First-principles data

[ωB97M-V//r2SCAN+rVV10 with a CCSD(T) cluster correction] hydroxylated α-cristobalite SiO2(101) surface with a single-silanol density of 4.9 OH/nm², etch step (*O)SiF3 + HF(g) + HF(g) → *OH + HF(g) + SiF4(g) (HF breaking the last Si-O back bond, with a second HF as the proton's relay; once the site has reacted with 2 HF), 1.63 nm² supercell (remark: not checked against measurements): co-adsorption energy of both molecules before reaction (negative if bound) = -1.13 eV, reaction energy (from the separated reactants to the separated products) = -0.07 eV, reaction energy (from the separated reactants to the adsorbed products, before desorption) = -0.86 eV, desorption energy of both gaseous products = 0.79 eV